Task: estimate the r2SCAN+D3(BJ) result for CdClI (Cm) (Cm order with 50% unlike pairs).
Answer: calculated density 5.024 g/cc and average nearest-neighbour interatomic distance 2.793 Å

Task: estimate the r²SCAN result for NiAs-type PtSn (P63/mmc).
Answer: calculated density 12.84 g/cc, average nearest-neighbour interatomic distance 2.746 Å, a-axis lattice constant 4.136 Å, unit cell dimension c 5.477 Å and ⟨dNN⟩ (Sn site, 6-fold coordination) 2.753 Å
When PtSn (P63/mmc) is measured, the density is 13.18 g/cm³ (niggliite, nickeline group) and a = 4.11 Å (NiAs type).

Q: What does r²SCAN give for BeLi2SiTe4 (I-42m)?
A: The calculated density is 4.284 g/cc, the average nearest-neighbour interatomic distance is 2.558 Å, the a-axis lattice constant is 5.790 Å, the unit cell dimension c is 12.98 Å and the ⟨dNN⟩ (Li site, 4-fold coordination) is 2.709 Å.

Q: What does PBEsol give for VFe5Al2 (R-3m) (remark: doubtful)?
A: The calculated density is 7.195 g/cc, the average nearest-neighbour interatomic distance is 2.425 Å, the a-axis lattice constant is 3.973 Å, the unit cell dimension c is 19.46 Å and the ⟨dNN⟩ (Fe site, 8-fold coordination) is 2.433 Å.

Task: estimate the PBEsol result for TlZnSbBr6 (P312).
Answer: calculated density 4.831 g/cc, average nearest-neighbour interatomic distance 2.703 Å, a-axis lattice constant 6.971 Å, unit cell dimension c 7.113 Å and ⟨dNN⟩ (Zn site, 6-fold coordination) 2.610 Å

Q: What does r²SCAN give for Ru4PtNi (Cm) (Cm order with 50% unlike pairs)?
A: The calculated density is 13.62 g/cc, the average nearest-neighbour interatomic distance is 2.597 Å, the a-axis lattice constant is 10.83 Å, the b-axis length is 8.516 Å, the unit cell dimension c is 7.086 Å and the conventional-cell β is 101.0 °.

Task: estimate the r2SCAN+rVV10 result for BiAs2PSe2Te4 (Pm).
Answer: calculated density 6.234 g/cc, average nearest-neighbour interatomic distance 2.673 Å, a-axis lattice constant 7.176 Å, b-axis length 4.004 Å, unit cell dimension c 19.79 Å and conventional-cell β 97.47 °

Q: What does r²SCAN give for HgCdSeTe (Pmm2) (Pmm2 order with 67% unlike pairs)?
A: The calculated density is 6.683 g/cc and the average nearest-neighbour interatomic distance is 2.724 Å.

Task: estimate the r²SCAN result for Pd2NiSb4 (R-3m).
Answer: calculated density 8.540 g/cc, average nearest-neighbour interatomic distance 2.676 Å, a-axis lattice constant 4.271 Å, unit cell dimension c 28.02 Å and average distance from the Sb site to its first coordination shell 2.863 Å

Q: What does r²SCAN give for Co5NiO8 (F-43m)?
A: The calculated density is 5.737 g/cc, the average nearest-neighbour interatomic distance is 1.911 Å, the a-axis lattice constant is 8.229 Å and the ⟨dNN⟩ (O site, 4-fold coordination) is 1.973 Å.

Task: estimate the PBEsol result for Rb2ScRuO6 (Fm-3m).
Answer: calculated density 5.321 g/cc, average nearest-neighbour interatomic distance 2.103 Å, a-axis lattice constant 8.018 Å and ⟨dNN⟩ (Rb site, 12-fold coordination) 2.837 Å

Task: estimate the r2SCAN+rVV10 result for Zn2HgP6F6 (C2/m).
Answer: calculated density 4.402 g/cc, average nearest-neighbour interatomic distance 2.153 Å, a-axis lattice constant 5.691 Å, b-axis length 9.858 Å, unit cell dimension c 8.694 Å and conventional-cell β 102.5 °

Task: estimate the PBEsol result for Ru3Co4Ni (Pm).
Answer: calculated density 10.79 g/cc, average nearest-neighbour interatomic distance 2.456 Å, a-axis lattice constant 5.043 Å, b-axis length 2.573 Å, unit cell dimension c 7.090 Å and conventional-cell β 90.04 °

Q: What does r2SCAN+D3(BJ) give for Zr2HfS4Se2 (Cm)?
A: The calculated density is 5.072 g/cc, the average nearest-neighbour interatomic distance is 2.573 Å, the a-axis lattice constant is 19.18 Å, the b-axis length is 3.693 Å, the unit cell dimension c is 5.981 Å and the conventional-cell β is 90.13 °.

Task: estimate the PBEsol result for MnCo7 (Fm-3m) (-1% biaxial strain in the (110) plane).
Answer: calculated density 9.372 g/cc, average nearest-neighbour interatomic distance 2.434 Å, shortest Mn–neighbor distance in the first coordination shell 2.434 Å, maximum first-shell Mn–neighbour separation r_max 2.472 Å and out-of-plane strain normal to (110) 0.534 %

Q: What does r²SCAN give for CrRu3 (Pm-3m) (+2.4% uniaxial strain along [001])?
A: The calculated density is 11.15 g/cc, the average nearest-neighbour interatomic distance is 2.626 Å, the shortest Ru–neighbor distance in the first coordination shell is 2.626 Å, the maximum first-shell Ru–neighbour separation r_max is 2.669 Å and the average strain perpendicular to the loading direction is -0.827 %.

Task: estimate the r²SCAN result for Ba3ScTi2O9 (P-3m1).
Answer: calculated density 5.754 g/cc, average nearest-neighbour interatomic distance 2.153 Å, a-axis lattice constant 5.743 Å, unit cell dimension c 7.038 Å and ⟨dNN⟩ (Ti site, 6-fold coordination) 1.989 Å

Task: estimate the HSE06 result for LiCdInTe2Se (P1) (P1 order with 50% unlike pairs).
Answer: calculated density 4.989 g/cc, average nearest-neighbour interatomic distance 2.665 Å, a-axis lattice constant 7.734 Å, b-axis length 7.739 Å and unit cell dimension c 7.755 Å

Q: What does r²SCAN give for Pd2In3 (P63/mmc)?
A: The calculated density is 8.661 g/cc, the average nearest-neighbour interatomic distance is 2.728 Å, the a-axis lattice constant is 4.396 Å, the unit cell dimension c is 12.77 Å and the average distance from the In site to its first coordination shell is 3.010 Å.

Q: What does rVV10 give for C22H25Br2NO2S2Ge (P-1)?
A: The calculated density is 1.755 g/cc, the average nearest-neighbour interatomic distance is 1.220 Å, the a-axis lattice constant is 8.943 Å, the b-axis length is 9.107 Å, the unit cell dimension c is 15.74 Å and the ⟨dNN⟩ (Ge site, 4-fold coordination) is 1.969 Å.

Q: What does r²SCAN give for Cu2Pb2PBi3 (C2)?
A: The calculated density is 8.292 g/cc, the average nearest-neighbour interatomic distance is 2.493 Å, the a-axis lattice constant is 12.99 Å, the b-axis length is 6.582 Å, the unit cell dimension c is 5.921 Å and the conventional-cell β is 108.4 °.

Task: estimate the HSE06 result for In2Ga3Al3As8 (P3m1) (P3m1 order with 30% unlike pairs).
Answer: calculated density 4.798 g/cc, average nearest-neighbour interatomic distance 2.481 Å, a-axis lattice constant 4.077 Å and unit cell dimension c 26.91 Å

Task: estimate the r²SCAN result for Ta4Ru3 (P6/mmm).
Answer: calculated density 14.90 g/cc, average nearest-neighbour interatomic distance 2.642 Å, a-axis lattice constant 5.152 Å, unit cell dimension c 4.978 Å and ⟨dNN⟩ (Ru site, 12-fold coordination) 2.778 Å

Task: estimate the PBEsol result for RuFe8 (I4/mmm) (remark: doubtful).
Answer: calculated density 9.561 g/cc, average nearest-neighbour interatomic distance 2.419 Å, a-axis lattice constant 7.371 Å, unit cell dimension c 3.502 Å and ⟨dNN⟩ (Fe site, 12-fold coordination) 2.461 Å